Simulation summary

r2SCAN+rVV10 predicts that C₁₆H₈O₉Sn₃ (P1̄, No. 2) has an E_f of -0.55 eV per atom.